Calculated properties

DFT-HSE06 predicts that a nearest-neighbor S_C–S_C pair in diamond (C) (charge -1, spin 1/2, about Cs symmetry, nucleus: S with 5 C at 1.79 to 1.92 Å and 1 S at 2.35 Å, part of the defect, 2.35 Å from the atom with the most spin) has a quadrupole coupling constant (QCC) eQV_zz/h for sulfur-33 of 16.8 MHz, an asymmetry parameter of the electric-field-gradient (EFG) tensor of 0.19, a Voronoi atomic spin population ρ of 0.018 electrons, a s contribution to the site's PAW-sphere spin magnetisation of 0.017 electrons, a PAW-sphere p spin population of the atom of 0.007 electrons and a d-orbital spin population in the atom's PAW sphere of -0.003 electrons. HSE06 ΔSCF on r2SCAN+rVV10 geometries gives a surface Ti atom (bonded to 5 O, and to N of the adsorbate; 1.5 Å below the adsorbate-free surface's top heavy atom) beside intact adsorbed pyridine on hydroxylated anatase TiO2(001), with 4.7 terminal OH per nm² (coverage 0.78 per nm²) (remark: the real surface's full reconstruction is left out; less sure for a transition metal in a compound) a binding energy offset of the titanium 2p3/2 photoemission peak from the substrate's own peak of -0.14 eV. DFT-r2SCAN predicts that a Zn atom (bonded to 3 O; to 4 O without the defect; 3.84 Å from the defect) at an O vacancy holding two H (charge 0; as two H on metals; the missing O was bonded to 2 Ga and 1 Zn; nearest metals Ga at 1.7 Å, Ga at 2.9 Å, Ga at 3.1 Å, Zn at 3.6 Å and Ga at 3.7 Å) in amorphous oxide of Ga and Zn in the atomic ratio 1:1 (remark: such values missed their lab check; a learned potential made the glass; includes a lasting rearrangement of the glass) has an electric quadrupole interaction constant C_Q(⁶⁷Zn) of 46.8 MHz and an EFG tensor asymmetry of 0.38. DFT-HSE06 gives an Al atom (bonded to 4 O at 1.73 to 1.78 Å; 2.2 Å from the defect's centre; 2.9 Å into the amorphous Al2O3 from the interface) at an O vacancy (charge +2; 1.0 Å into the amorphous Al2O3 from the interface) in a stack of amorphous Al2O3 layer on beta-Ga2O3(-201) (remark: one small model of the interface; the glass has partly ordered) an IAO partial charge on Al in the ground state of 1.38 e. r2SCAN+rVV10 with HSE06 band edges predicts that the Ru_Cd defect in CdTe (cadmium telluride) (each chemical potential set to the energy per atom of the pure element) (remark: not checked against measurements) has an energy of defect formation with the Fermi level at the gap centre of 3.12 eV and a q minimizing the formation energy E_f(q) at EF = Eg/2 above the VBM of 0.00 e. HSE06-D3(BJ) on r2SCAN+rVV10 geometries gives one Xe atom on free-standing monolayer h-BN with a 16-atom hole (four rings, fused as in pyrene) whose 10 rim atoms each carry one H (permeation TS, relaxed defect asymmetric about the sheet plane, one side designated upper) a computed gap between the highest occupied and lowest unoccupied states at Γ for a sheet supercell of 122 atoms of 5.77 eV. LDA + Kubo-Greenwood on PBEsol geometries gives a random distribution of Ti on the Ru sublattice of Ru (P63/mmc, No. 194) (c = 6.2/100 per lattice site, no phonons, direction-averaged) a residual resistivity ρ0 of 23.6 micro-ohm cm and a ρ_res/c (c = defect concentration) of 3.8 μΩ cm per % of sites. DFT-PBEsol gives the Ti_i defect in BN (F-43m, No. 216) (charge state q = 0) (remark: from a small supercell, whose images affect the defect strongly) a Ti–N distance (4th to 6th nearest N atoms) of 2.04 Å and a bond-stretching force constant k between Ti and its 4th through 6th closest N atoms of 12.7 eV/Å². optB88-vdW//rev-vdW-DF2 predicts that Si2H6* dissociation to SiH3SiH2* + H* on the (10-12) face of Si-terminated NbSi2 carrying 7.8 CH3 per nm² (lateral cell area: 1.53 nm²) (remark: not checked against measurements; the surface itself rearranges; an adsorbed state may be short-lived; it may split as it lands; the layer rearranges into a higher form than its reference, and a lower one may exist; may include a further rebuilding of the surface) has a surface reaction energy ΔE, each adsorbate in its own cell of -0.44 eV. DFT-HSE06 gives a Si dangling bond (backed by three Si) near the interface of SiO2 on Si(001) (model 3) (0.8 Å into the Si from interface 2, total charge 0, reaction: Si• + HCl → Si-Cl + H) (remark: one path at one site in one model; may include a change elsewhere in the stack; not checked against measurements) a total-energy change from separated reactants to separated products of 1.27 eV. RPBE//r2SCAN+rVV10 gives the reaction HCl(g) → HCl(surface, split or whole) on Si(110):H with one H on every top-layer Si atom, after uptake of 3.2 HCl per nm² (A = 1.25 nm² per surface cell) (remark: r2SCAN+rVV10 missed its lab check on metals; a rebuilt layer, which a real surface needn't reach) a coverage-averaged reaction energy, 0 → this coverage of -0.40 eV and a mean reaction energy between 2.4 nm⁻² and this coverage of -0.40 eV. HSE06 on r2SCAN geometries predicts that an O atom (bonded to 1 In and 2 Ga; 2.84 Å from the defect) at an O vacancy (charge +2; the missing O was bonded to 2 In and 1 Ga; nearest metals Ga at 2.1 Å, In at 2.2 Å, In at 2.4 Å, Ga at 2.9 Å and Ga at 3.4 Å) in amorphous oxide of In and Ga in the atomic ratio 1:2 (remark: such values missed their lab check; a learned potential made the glass) has a ¹⁷O quadrupolar coupling constant C_Q of 4.91 MHz. a mean-field microkinetic model on r2SCAN+rVV10//rev-vdW-DF2 (worse than guessing on published processes) gives thermal ALD of NiSi on Ni/Si-terminated NiSi(111) from Ni(dmap)2, then SiH3Cl (doses: 10 Pa for 2 s then 100 Pa for 10 s, with 5 s purges, dmap: 1-dimethylamino-2-propoxide) (remark: this model missed its lab check; the precursor already loosens a ligand as it lands; the model has no sink for the precursor's carbon, so any that stays limits growth; saturation is unsure, as dense layers rebuild the surface; no growth of NiSi, with solid C favoured; that may be false, as this functional puts deposition too far uphill) a net Ni GPC at 300 °C of 0.0068 atoms/nm², a net Si GPC at 300 °C of 0.00 atoms/nm², a net Ni GPC at 400 °C of 0.00 atoms/nm² and a net Si GPC at 400 °C of 0.090 atoms/nm². PBEsol ΔSCF on r2SCAN+rVV10 geometries predicts that a surface Zn atom (bonded to 3 O, and to O of the adsorbate; 1.5 Å below the adsorbate-free surface's top heavy atom) beside the adsorbed product of the step O-ZnMe* + H2O → O-Zn(OH)* + CH4 (earlier: ZnMe2 binds at O-H and loses Me as CH4) on hydroxylated wurtzite ZnO(0001), with 5.6 bridging OH per nm² (coverage 0.92 per nm²) (remark: its lab check passed, but had no case like this; the slab has an unscreened polarization field; the slab's own field lowers the top's lines by roughly 0.2 eV against the substrate's; its calibration, in a metal, may not carry over; the product may have lower forms) has a BE(Zn 2p3/2) relative to E_vac of the surface prior to adsorption (single-line experimental calibration) of 1024.10 eV. r2SCAN+rVV10 gives the reaction CH3* + H* → CH4(g) (recombinative desorption) at two top atoms that face each other across a trough (Ga-CH3 and N-H) on otherwise clean GaN(10-10) surface (lateral cell area of 1.32 nm²) (remark: not checked against measurements) a reaction energy with products at infinite separation of 1.11 eV, a ΔEr to the adsorbed product state, prior to desorption of 0.84 eV and a desorption energy of the gaseous product of 0.27 eV. ωB97X-D3(BJ) gives the transition state for conversion of WO2Cl2 and HBr into WO2BrCl and HCl by homogeneous vapor-phase protonolysis (along the singlet reaction coordinate) a magnitude of ν_imag of 488 cm⁻¹ and a sum of Hirshfeld atomic charges Σq over the fragment from reactant 1 of -0.11 e. LAK with a full core hole on r2SCAN geometries gives an O atom (neighbours Ga at 1.84 Å (which has 4 O), Ga at 1.86 Å (4 O), Zn at 2.13 Å (4 O), In at 2.62 Å (6 O)) in amorphous multicomponent oxide with In, Ga and Zn cations in a mole ratio of 3:2:1 (no defects, quench #3, broadening = 1 eV, energy calibrated to expt. ZnO peak) (remark: not checked against measurements; a learned potential made the glass) a σ_peak (O K-edge absorption, 1st of 2 peaks) of 1.18 Mb and a X-ray absorption cross-section σ at the 2nd of 2 O K-edge peaks of 0.45 Mb. ωB97M-V//ωB97X-D3(BJ) predicts that the gas-phase dissociation TeCl(NiPr2)⁺ → Te(NiPr2)⁺ + Cl (remark: not checked against measurements; a ground state's spin is unsure; spin-contaminated; the ion is at best metastable) has an energy of dissociation at 0 K of 2.31 eV. PBEsol ΔSCF on r2SCAN+rVV10 geometries predicts that a surface Zr atom (bonded to 6 O, and to F of the adsorbate; 1.6 Å below the adsorbate-free surface's top heavy atom; one of 3 alike) beside the adsorbed product of the step WF5* → WF4* + F* (earlier: WF6 dissociates at its bond to F) on clean (-111)-oriented monoclinic ZrO2 surface (adsorption density 0.75 nm⁻²) (remark: its lab check passed, but had no case like this; the product may have lower forms; less sure for a transition metal in a compound) has a binding energy offset of the zirconium 3d5/2 photoemission peak from the substrate's own peak of 0.28 eV. DD-PBE0 on HSE06 geometries predicts that Pd on Mg's site in MgO (Fm-3m) (charge -1, spin 1/2, about D4h symmetry, nucleus: Mg with 6 O at 1.92 to 2.13 Å, 4.3 Å from the atom with the most spin, mean of 2 alike) (remark: the isotropic part lacks core polarization) has an isotropic hyperfine constant a(²⁵Mg) of 0.45 MHz and an anisotropic ²⁵Mg hyperfine coupling constant b (A∥ = a + 2b) of -0.03 MHz. DFT-HSE06 gives an O vacancy near the interface of Si2N2O on Si(001) (2.3 Å into the amorphous Si2N2O from interface 1, at a site bonded to 2 Si) (remark: one site in one model; shallow levels aren't counted) a defect charge stable across the Si bandgap of 0.00 e. HISS + transition-state theory with a kT/h prefactor gives an O₂Ge-back-bonded Ge dangling bond near the GeO2/Ge(001) interface of model 2 (1.1 Å into the amorphous GeO2 from interface 1, total charge 0, reaction: Ge• + NH3 → Ge-NH2 + H) (remark: one path at one site in one model; the bonds that change differ from those named; the released atom ends up bonded, not free; a carrier stays in the bands, so the reacting atoms have another charge; not checked against measurements) a decadic logarithm of the forward rate constant in 1/s, corrected for zero-point energy, at 125 °C of -5.7, a decadic logarithm of the forward rate constant in 1/s, corrected for zero-point energy, at 400 °C of 2.1, a decadic logarithm of the ZPVE-corrected rate constant of the reverse reaction in s⁻¹ at 125 °C of 0.1 and a decadic logarithm of the ZPVE-corrected rate constant of the reverse reaction in s⁻¹ at 400 °C of 5.6. ωB97X-D3(BJ) predicts that the reactant complex of the protolysis reaction Sc(N(CH3)2)3 + HCOOH → Sc(N(CH3)2)2(HCOO) + HN(CH3)2 in the gas phase (2S+1 = 1) has a H–N distance (bond formed in the reaction) of 3.64 Å and a MBO of the H–N bond that forms in the reaction of 0.00. r2SCAN on r2SCAN+rVV10 geometries gives a surface Si atom (bonded to 2 Si and 3 Ti, and to O of the adsorbate; 0.1 Å below the adsorbate-free surface's top heavy atom) beside reacted W(CO)6 (split into C6O5W (on Si and Ti) and O (on Si and Ti)) on bare C54-TiSi2(001) (coverage 0.64 per nm²) (remark: the thin slab distorts; the surface is metastable, as it has a lower form; other products may be lower) a net Bader charge of the silicon atom in the ground state of 0.15 e and an atoms-in-molecules (AIM) charge on Si with the core vacancy present and its charge counted of -0.35 e. r2SCAN on HSE06 geometries gives In on Sn's site next to Sb on Sn's site in rutile SnO2 (P42/mnm) (charge +1, spin 1/2, about Cs symmetry, nucleus: In with 6 O at 2.10 to 2.28 Å, part of the defect, 2.28 Å from the atom with the most spin) a ¹¹⁵In nuclear quadrupole coupling constant of 191 MHz and a Voronoi atomic spin population ρ of -0.005 electrons. DFT-HSE06 gives polar orthorhombic (Pca21) Hf0.25Zr0.75O2 with Ca on 6.25% of the cation sites and compensating vacancies on 3.12% of the O sites (zero external stress, random alloy modelled by one Zr23Hf7Ca2O62 SQS) (remark: not checked against measurements) a computed bandgap (counting any defect levels) of 5.11 eV. LAK on r2SCAN geometries predicts that hexagonal SiC (4H, P6₃mc) with 1.3×10²¹ V atoms/cm³ occupying 2.78% of the Si positions (r2SCAN cell dimensions of the dopant-free crystal, periodic neutral dopants, k site 4-fold coordinated by C, local point group m, spin-orbit effects excluded) (remark: not checked against measurements; another form is close in energy, and other methods may prefer it) has a band centre of the majority-spin V d states in the conduction band above the VBM of 3.18 eV, a lower band edge of the majority-channel V d resonance in the conduction band with respect to the VBM of 2.68 eV, a majority-spin V d CB resonance, upper edge above Ev of 4.06 eV, a filling fraction of the majority-spin V d state in the conduction band of 0.0 % and a share on V of the majority-spin V d level in the conduction band of 53 %. unimolecular rate theory on r2SCAN-D4//PBE0-D3(BJ) gives gaseous Al(N(CH3)2)2(CH3) (10 Pa in N2 carrier gas at 100 Pa) (remark: the same calculation in ωB97M-V missed its lab check on main-group rates) a lg(k/s⁻¹) at 300 °C, total for one-step unimolecular decomposition of -1.3 and a lg(k/s⁻¹) at 400 °C, total for one-step unimolecular decomposition of 0.9. r2SCAN+rVV10 predicts that the etch step (*Ge)2(*SiH)Ge• + CH3F(g) → (*Ge)2(*SiH)GeF + CH3(g) (the dangling bond taking F from CH3F) on Si0.5Ge0.5(100)-(2×1), with one H on each dimer atom (1.22 nm² cell) (remark: its k-points omit Γ, so the gap may be too wide; one random arrangement of the alloy) has a slab LUMO energy vs. vacuum after reaction, with any gas-phase product removed of -3.73 eV. r2SCAN+rVV10 predicts that AlN (wurtzite), Ca content 16.7% and Zr content 16.7% of cation sites ((0001) thin film, in-plane biaxial strain -2%, one Al32Ca8Zr8N48 quasirandom supercell, homogeneous ferroelectric switching along the path through the planar h-BN-like configuration) has a mean anion–cation relative displacement of 1.236 Å and an effective anion charge averaged over the switching path of -2.96 e. DFT-PBEsol predicts that rs-ZnO with 16.7 cation% Li and 16.7 cation% Sc (zero external stress, random alloy modelled by one Zn32Li8Sc8O48 SQS) (remark: not checked against measurements) has a cell length a of 4.273 Å. r2SCAN+rVV10 gives the reaction Si-CH3 + H2S → Si-SH + CH4 of one molecule with one Si-CH3 bond in carbon-doped oxide (SiCOH) with one CH3 per Si (amorphous Si22C22O33H66 model) (in the reacted structure, from one site chosen for its low-lying saddle point, scissile bond 1.84 Å, target Si with a first shell of 3 O and 1 C, leaving C with 3 H and 1 Si at 111°, 111° and 112° to the scissile bond) (remark: the glass is a bond-switching model) a r(Si_attacked–S_molecule) of 2.12 Å.